r²SCAN+rVV10 run on orthorhombic MnSbSe2Br (space group No. 62) finished: quadrupole coupling size (Sb) = 231 MHz, highest NQR line (Sb) = 69.1 MHz, field gradient Vzz (Br) = -13.5 ×10²¹ V/m², field gradient's asymmetry (Br) = 0.37, quadrupole coupling size (Br) = 101 MHz, highest NQR line (Br) = 51.4 MHz